gas-phase protolysis Cu(acac)2 + HCOOH → Cu(HCOO)(acac) + Hacac, Hacac: acetylacetone (enol), acac: acetylacetonate by transition-state theory with Eckart tunneling on ωB97M-V//ωB97X-D3(BJ) (remark: this method missed its lab check on rates; overstated, as the saddle lies below the reactants) -> log10 rate constant (cm3 molecule-1 s-1, 100 °C, high-P limit) -14.6, log10 rate constant (cm3 molecule-1 s-1, 200 °C, high-P limit) -14.6, log10 rate constant (cm3 molecule-1 s-1, 300 °C, high-P limit) -14.6, log10 rate constant (cm3 molecule-1 s-1, 400 °C, high-P limit) -14.6
the gas-phase ligand exchange BCl3 + AlI3 → BCl2I + AlClI2 by transition-state theory with Eckart tunneling on ωB97M-V//ωB97X-D3(BJ) (remark: not checked against measurements; overstated, as the saddle lies below the reactants) -> log10 rate constant (cm3 molecule-1 s-1, 100 °C, high-P limit) -14.2, log10 rate constant (cm3 molecule-1 s-1, 200 °C, high-P limit) -14.4, log10 rate constant (cm3 molecule-1 s-1, 300 °C, high-P limit) -14.4, log10 rate constant (cm3 molecule-1 s-1, 400 °C, high-P limit) -14.4
Ni(CH2CHCH2)2 + CH3OH → Ni(CH2CHCH2)(CH3O) + CH3CHCH2 (gas-phase protonolysis) by transition-state theory with Eckart tunneling on r²SCAN-D4//ωB97X-D3(BJ) (remark: the same calculation in ωB97M-V missed its lab check on rates; part of the path wasn't followed, so the barrier may be higher) -> log10 rate constant (cm3 molecule-1 s-1, 100 °C, high-P limit) -18.9, log10 rate constant (cm3 molecule-1 s-1, 200 °C, high-P limit) -17.8, log10 rate constant (cm3 molecule-1 s-1, 300 °C, high-P limit) -17.1, log10 rate constant (cm3 molecule-1 s-1, 400 °C, high-P limit) -16.6
gas-phase ligand exchange Si(CH3)3(N(CH3)2) + AlH3 → SiH(CH3)3 + AlH2(N(CH3)2) by transition-state theory with Eckart tunneling on PBE0-D3(BJ)//ωB97X-D3(BJ) (remark: not checked against measurements; overstated, as the saddle lies below the reactants) -> log10 rate constant (cm3 molecule-1 s-1, 100 °C, high-P limit) -12.5, log10 rate constant (cm3 molecule-1 s-1, 200 °C, high-P limit) -13.0, log10 rate constant (cm3 molecule-1 s-1, 300 °C, high-P limit) -13.3, log10 rate constant (cm3 molecule-1 s-1, 400 °C, high-P limit) -13.4
gas-phase abstraction Ir(MeCp)(chd) + CH3 → Ir(cyclo[CH2CHCHCHCHCH])(MeCp) + CH4, chd: 1,3-cyclohexadiene by transition-state theory with Eckart tunneling on r²SCAN-D4//ωB97X-D3(BJ) (remark: not checked against measurements) -> log10 rate constant (cm3 molecule-1 s-1, 100 °C, high-P limit) -15.9, log10 rate constant (cm3 molecule-1 s-1, 200 °C, high-P limit) -15.4, log10 rate constant (cm3 molecule-1 s-1, 300 °C, high-P limit) -15.1, log10 rate constant (cm3 molecule-1 s-1, 400 °C, high-P limit) -14.8
the gas-phase reaction Si(OCH3)3(CH2CH2CH3) + B(OH)(OSiH3)2 → Si(OCH3)2(CH2CH2CH3)(OB(OSiH3)2) + CH3OH, second reactant: a molecular model of boron's hydroxyl; surface modeled: silica by transition-state theory with Eckart tunneling on PBE0-D3(BJ)//ωB97X-D3(BJ) (remark: not checked against measurements) -> log10 rate constant (cm3 molecule-1 s-1, 100 °C, high-P limit) -28.4, log10 rate constant (cm3 molecule-1 s-1, 200 °C, high-P limit) -26.0, log10 rate constant (cm3 molecule-1 s-1, 300 °C, high-P limit) -24.4, log10 rate constant (cm3 molecule-1 s-1, 400 °C, high-P limit) -23.2
metathesis reaction Co(CH2CHCH2)(CO)3 + Zn(C2H5)2 → Co(C2H5)(CO)3 + Zn(CH2CHCH2)(C2H5) in the gas phase by transition-state theory with Eckart tunneling on ωB97M-V//ωB97X-D3(BJ) (remark: not checked against measurements) -> log10 rate constant (cm3 molecule-1 s-1, 100 °C, high-P limit) -23.6, log10 rate constant (cm3 molecule-1 s-1, 200 °C, high-P limit) -22.0, log10 rate constant (cm3 molecule-1 s-1, 300 °C, high-P limit) -21.0, log10 rate constant (cm3 molecule-1 s-1, 400 °C, high-P limit) -20.2
gas-phase reaction MoOF4 + HOSiH2OSiH2OH → Mo(OSiH2OSiH2OH)(OH)F4, second reactant: a molecular model of a pair of neighbouring silanols; surface modeled: silica by transition-state theory with Eckart tunneling on PW6B95-D3(BJ)//ωB97X-D3(BJ) (ωB97X-V for some structures) (remark: not checked against measurements; a proton relay through the neighboring OH wasn't searched, and can be far lower) -> log10 rate constant (cm3 molecule-1 s-1, 100 °C, high-P limit) -26.3, log10 rate constant (cm3 molecule-1 s-1, 200 °C, high-P limit) -24.1, log10 rate constant (cm3 molecule-1 s-1, 300 °C, high-P limit) -22.7, log10 rate constant (cm3 molecule-1 s-1, 400 °C, high-P limit) -21.6
In(CH3)3 + HI → In(CH3)2I + CH4 (gas-phase protonolysis) by transition-state theory with Eckart tunneling on CCSD(T)//ωB97X-D3(BJ) (remark: the same calculation in ωB97M-V missed its lab check on rates; its basis overbinds saddles with such heavy atoms, so the barrier is probably too low) -> log10 rate constant (cm3 molecule-1 s-1, 100 °C, high-P limit) -14.8, log10 rate constant (cm3 molecule-1 s-1, 200 °C, high-P limit) -14.5, log10 rate constant (cm3 molecule-1 s-1, 300 °C, high-P limit) -14.3, log10 rate constant (cm3 molecule-1 s-1, 400 °C, high-P limit) -14.2
ZnCl2 + HCOOH → Zn(HCOO)Cl + HCl (gas-phase protonolysis) by transition-state theory with Eckart tunneling on CCSD(T)//ωB97X-D3(BJ) (remark: the same calculation in ωB97M-V missed its lab check on rates; its basis overbinds saddles with such heavy atoms, so the barrier is probably too low) -> log10 rate constant (cm3 molecule-1 s-1, 100 °C, high-P limit) -14.3, log10 rate constant (cm3 molecule-1 s-1, 200 °C, high-P limit) -14.1, log10 rate constant (cm3 molecule-1 s-1, 300 °C, high-P limit) -13.9, log10 rate constant (cm3 molecule-1 s-1, 400 °C, high-P limit) -13.7
the gas-phase insertion MoOCl3 + SiCl2 → MoO(SiCl3)Cl2 by transition-state theory with Eckart tunneling on PW6B95-D3(BJ)//ωB97X-D3(BJ) (remark: the same calculation in ωB97M-V missed its lab check on rates; in ωB97M-V at 300 °C it's limited by collisions, so only an upper bound; overstated, as the saddle lies below the reactants; may be far slower at low pressure) -> log10 rate constant (cm3 molecule-1 s-1, 100 °C, high-P limit) -9.6, log10 rate constant (cm3 molecule-1 s-1, 200 °C, high-P limit) -9.5, log10 rate constant (cm3 molecule-1 s-1, 300 °C, high-P limit) -9.5, log10 rate constant (cm3 molecule-1 s-1, 400 °C, high-P limit) -9.4
gas-phase ligand exchange Ru(Me-amd)2(CO)2 + AlH3 → RuH(Me-amd)(CO)2 + AlH2(Me-amd), Me-amd: N,N'-dimethylacetamidinate by transition-state theory with Eckart tunneling on ωB97M-V//ωB97X-D3(BJ) (remark: not checked against measurements; in ωB97M-V at 300 °C it's limited by collisions, so only an upper bound; one step's saddle wasn't found in DFT; overstated, as the saddle lies below the reactants) -> log10 rate constant (cm3 molecule-1 s-1, 100 °C, high-P limit) -9.4, log10 rate constant (cm3 molecule-1 s-1, 200 °C, high-P limit) -9.3, log10 rate constant (cm3 molecule-1 s-1, 300 °C, high-P limit) -9.3, log10 rate constant (cm3 molecule-1 s-1, 400 °C, high-P limit) -9.3
the gas-phase abstraction ZrCl4 + CH3 → ZrCl3 + CH3Cl by transition-state theory with Eckart tunneling on r²SCAN-D4//ωB97X-D3(BJ) (remark: not checked against measurements) -> log10 rate constant (cm3 molecule-1 s-1, 100 °C, high-P limit) -29.1, log10 rate constant (cm3 molecule-1 s-1, 200 °C, high-P limit) -24.7, log10 rate constant (cm3 molecule-1 s-1, 300 °C, high-P limit) -21.9, log10 rate constant (cm3 molecule-1 s-1, 400 °C, high-P limit) -20.0
the gas-phase abstraction TaH3Cp2 + H → TaH2Cp2 + H2 by transition-state theory with Eckart tunneling on r²SCAN-D4//ωB97X-D3(BJ) (remark: not checked against measurements; strong spin-orbit coupling is left out) -> log10 rate constant (cm3 molecule-1 s-1, 100 °C, high-P limit) -8.9, log10 rate constant (cm3 molecule-1 s-1, 200 °C, high-P limit) -9.1, log10 rate constant (cm3 molecule-1 s-1, 300 °C, high-P limit) -9.2, log10 rate constant (cm3 molecule-1 s-1, 400 °C, high-P limit) -9.2
the gas-phase addition MoO2Cl2 + SiH4 → Mo(SiH3O)(OH)Cl2 by transition-state theory with Eckart tunneling on CCSD(T)//ωB97X-D3(BJ) (remark: not checked against measurements; needs a change of spin, so may be far slower; may be far slower at low pressure; a path in another spin may be far faster; its basis overbinds saddles with such heavy atoms, so the barrier is probably too low) -> base-10 logarithm of the bimolecular rate constant in cm³ molecule⁻¹ s⁻¹ for the singlet path at 100 °C in the high-pressure limit -36.4, base-10 logarithm of the bimolecular rate constant in cm³ molecule⁻¹ s⁻¹ for the singlet path at 200 °C in the high-pressure limit -31.7, base-10 logarithm of the bimolecular rate constant in cm³ molecule⁻¹ s⁻¹ for the singlet path at 300 °C in the high-pressure limit -28.6, base-10 logarithm of the bimolecular rate constant in cm³ molecule⁻¹ s⁻¹ for the singlet path at 400 °C in the high-pressure limit -26.3
gas-phase ligand exchange Ru(C2H5)Cp(CO)2 + AlCl3 → Ru(C2H5)Cl(CO)2 + AlCpCl2 by transition-state theory with Eckart tunneling on r²SCAN-D4//ωB97X-D3(BJ) (remark: not checked against measurements; in ωB97M-V at 300 °C it's limited by the products' separation, so only an upper bound) -> log10 rate constant (cm3 molecule-1 s-1, 100 °C, high-P limit) -27.5, log10 rate constant (cm3 molecule-1 s-1, 200 °C, high-P limit) -23.3, log10 rate constant (cm3 molecule-1 s-1, 300 °C, high-P limit) -20.6, log10 rate constant (cm3 molecule-1 s-1, 400 °C, high-P limit) -18.8